Simulation summary

| crystal | space group | case | functional | result |
|---|---|---|---|---|
| gadolinium oxide fluoride | Pnma, #62 | - | HSE06 | max. atomic moment 6.87 Bohr magnetons; magnetization 0.00 T; FM stabilisation energy against the most favourable competing order -1 meV per magnetic atom |
| Sr4MnO5 | C2/m, #12 | element: Mn | PBEsol+U+V (U and V by linear response) | largest magnetic moment on any atom calculated with PBEsol+U+V 3.87 Bohr magnetons |
| MgNi2Sn4 | I4/mcm | - | r2SCAN+rVV10 | V/N 20.8 Å³ per atom |
| beryllium diboride | P6_3/mmc, #194 | - | r2SCAN+rVV10 | V/N 6.5 Å³ per atom |
| PdAsP | P2_13, #198 | - | r2SCAN | density 6.92 g cm⁻³; energy above the convex hull of competing phases 47 meV/atom; cohesive energy 3.83 eV/atom; DOS(EF) 0.05 per eV per atom |
| MgZnSeS | P3m1 | - | r2SCAN | density 3.66 g cm⁻³; energy above the convex hull of competing phases 24 meV/atom; cohesive energy 3.41 eV/atom |
| Cs2HfTe3 | Cmcm, #63 | - | PBE | net magnetization 0.00 Bohr magnetons per atom |
| potassium hexafluorobismuthate(V) | R-3, #148 | - | PBE0 | formation energy from the elements -2.27 eV/atom |
| BrCl | P-1 | - | HSE06 | calculated direct gap Eg^dir 1.44 eV |
| BaReO3 | Pm-3m, #221 | - | r2SCAN linear response, mean field | Néel temperature in the mean-field approximation (linear response) 1459 K |
| NaRh2Si2 | I4/mmm, #139 | - | PBEsol | net magnetization 0.00 Bohr magnetons per atom |
| L21 Ir2MnGa | - | - | r2SCAN | density 15.25 g cm⁻³; energy above the convex hull of competing phases -15 meV/atom; cohesive energy 5.58 eV/atom; DOS(EF) 0.43 per eV per atom |
| GdRhZn2 | I4/mmm, #139 | - | r2SCAN | max. atomic moment 7.04 Bohr magnetons; magnetization 0.00 T; absolute spin polarisation at the Fermi level 0.0 %; FM stabilisation energy against the most favourable competing order -17 meV per magnetic atom |
| CsRb3O2 | P-4m2, #115 | - | r2SCAN | net magnetization 0.00 Bohr magnetons per atom |
| Co2OsPd2 | P4/mmm, #123 | - | r2SCAN | calculated energy band gap 0.00 eV |
| NaAgLu2Te4 | R3m, #160 | - | HSE06 | formation energy from the elements -1.25 eV/atom |
| ScWF6 | P4/m, #83 | - | r2SCAN | formation energy from the elements -3.22 eV/atom |
| rhodium orthovanadate | P2_12_12, #18 | - | r2SCAN | calculated energy band gap 0.51 eV |
| Rb2(OH)2·H2O | Pm | - | r2SCAN+rVV10 | V/N 13.5 Å³ per atom |
| Bi9I2 | P2_1/m, #11 | - | HSE06 | calculated energy band gap 0.00 eV |
| Tl2SnF6 | P-3m1, #164 | - | r2SCAN | formation energy from the elements -2.46 eV/atom |
| Ti3W5Cu6 | P4mm, #99 | - | PBE | max. atomic moment 0.30 Bohr magnetons; magnetization 0.02 T; absolute spin polarisation at the Fermi level 5 %; FM stabilisation energy against the most favourable competing order 0.0 meV per magnetic atom |
| Sr2CoO4 | P2_1, #4 | - | r2SCAN | V/N 15.6 Å³ per atom |
| LuTiTaO6 | Cc, #9 | - | PBE | net magnetization 0.00 Bohr magnetons per atom |